First-principles data

* MgLaSb₂ in #129: PBEsol electronic DOS in a window of about ±0.4 eV centered on the Fermi energy 0.491 states/eV per atom
* Ca2AuBi in Fm-3m, (110) surface, 7.9 Å film: PBEsol surface energy γ 0.60 J m⁻²
* hexagonal gallium monotelluride in #194, Co(Te) center, 1 in 16: r2SCAN+D3(BJ) lattice parameter along the a axis 4.051 Å, lattice parameter c 16.75 Å, doped-site bond distance d_avg, averaged over the 3 nearest neighbours 2.416 Å, relative variation of the volume per atom -2.389 %
* TaCr₃Al₂C₂ in #156, neutral Oᵢ center, 32-atom cell: r2SCAN (remark: doubtful: the average over energy may be far from the value at the Fermi level itself, and can even change the other way) electronic DOS in a window of about ±0.4 eV centered on the Fermi energy 0.647 states/eV per atom
* TiRhCoZn in #216, (110)-oriented surface, 10.4 Å film: PBEsol work function φ 4.63 eV
* La₃Pt₂NiSn₃ in #189, (10-10)-oriented surface, 6.6 Å film: HSE06 work function φ 2.68 eV
* V₃Co₁₃ in #38, neutral Hᵢ center, 32-atom cell: WC (remark: doubtful) electronic DOS in a window of about ±0.4 eV centered on the Fermi energy 1.219 states/eV per atom, M_tot per cell 20.09 μ_B, maximum local spin moment 1.331 μ_B
* NaGeP in #186, (11-20)-oriented surface, 7.2 Å film: HISS (remark: doubtful: it includes the strain energy of another functional's geometry) surface energy γ 0.80 J m⁻²
* AgCuNiSn in Ama2, (100) surface, 8.7 Å film: HSEsol theoretical band gap 0.00 eV
* MgCd₃SeTe₃ in #38, Br(Se) center, 1 in 4: LDA (remark: doubtful: it includes the strain energy of another functional's geometry) substitution energy E_sub 0.42 eV
* ZrV₄Mo in #216, Cr(V) center, 1 in 16: optB86b-vdW (remark: doubtful: it includes the strain energy of another functional's geometry) substitution energy E_sub -0.21 eV
* LiCu4Zn4 in I4/mmm: r2SCAN electronic DOS in a window of about ±0.4 eV centered on the Fermi energy 0.257 states/eV per atom
* Cs2NaAsBr6 in Fm-3m, neutral Br interstitial, 30-atom cell: HSE06 (remark: doubtful) theoretical largest gap near EF 1.628 eV
* YZrBi in #129: PBEsol electronic DOS in a window of about ±0.2 eV centered on the Fermi energy 0.888 states/eV per atom
* TaNb₂Mo₃ in #35, (100)-oriented surface, 9.6 Å film: HISS work function φ 3.50 eV
* Mg4La3Sc in P4/mmm: LDA electronic DOS in a window of about ±0.4 eV centered on the Fermi energy 1.104 states/eV per atom
* Hg₂Zn₃S₄Se in #119, neutral Se(Hg) center, 30-atom cell, from the pure elements: SOGGA11 (remark: doubtful: it includes the strain energy of another functional's geometry) energy of formation 2.36 eV
* PtAu4Cu5 in P4/mmm, (110) surface, 7.9 Å film: r2SCAN+rVV10+SOC work function φ 5.07 eV
* Ag₃Cu₄ in #166, Mg(Ag) center (next to 12 Ag), 8.33% Mg: PBEsol electronic DOS in a window of about ±0.4 eV centered on the Fermi energy 0.283 states/eV per atom
* Au₉Sn in #12, (010)-oriented surface, 4.2 Å film: r2SCAN average nearest-neighbour interatomic distance 2.809 Å, vertical distance between the film's topmost and bottommost nuclei 2.248 Å, shortest interatomic distance 2.790 Å
* Cd3Zn5Se8 in Pmm2, neutral Zn-on-Cd antisite (site 2 of 3), 32-atom cell: HSE03+SOC theoretical largest gap near EF 1.623 eV, theoretical energy gap between occupied and unoccupied states 1.623 eV
* Ga₃AlN₂Sb₂ in #1, neutral Va(Ga) center (site 1 of 6), 32-atom cell, from the pure elements: PBEsol (remark: doubtful) energy of formation 1.14 eV
* La₂Ru₂Al in #71, (100)-oriented surface, 8.0 Å film: r2SCAN average nearest-neighbour interatomic distance 2.586 Å, vertical distance between the film's topmost and bottommost nuclei 6.288 Å, shortest interatomic distance 2.399 Å
* Mo2S3Te in Pmc21, sheet, 2 layers: HSE06 (remark: doubtful) ionisation energy 6.39 eV
* Sc₅AuCu₄ in #123, (110)-oriented surface, 9.2 Å film: HSE06 work function φ 3.65 eV
* Sr₆Ga₉Al₁₃Zn₂ in #21, far pair: HSE06 electronic DOS in a window of about ±0.4 eV centered on the Fermi energy 0.199 states/eV per atom
* RuCoNiAl₃ in #99, Pb(Al) center (next to 6 Al, 4 Co and 4 Ni), 1 in 12: PBEsol lattice parameter along the a axis 2.970 Å, lattice parameter c 8.530 Å, doped-site bond distance d_avg, averaged over the 14 nearest neighbours 2.745 Å, relative variation of the volume per atom 3.504 %
* Na₅LiBi₂O₈ in #65: LDA (remark: doubtful) hole effective mass mh* harmonically averaged over directions 2.474 mₑ
* CaMnF₆ in #225, (001)-oriented surface, 4.0 Å film: PBEsol+U theoretical band gap 2.17 eV
* HfZrTaSe₆ in #156, P(Se) center (site 2 of 6), 1 in 24: r2SCAN+D3(BJ) electronic DOS in a window of about ±0.4 eV centered on the Fermi energy 0.293 states/eV per atom
* Nb₃Rh₇ in #12, (100)-oriented surface, 13.7 Å film: r2SCAN work function φ 4.00 eV
* Ru₂RhCoAl₄ in #160, (11-20)-oriented surface, 4.2 Å film: HSE06 work function φ 4.65 eV